Simulation summary

Mg2Ag5Au5 (No. 12); r2SCAN; volume: 17.4 Å³ per atom
Ba2SrWO6 (Fm-3m); HSE06; calculated band gap: 4.24 eV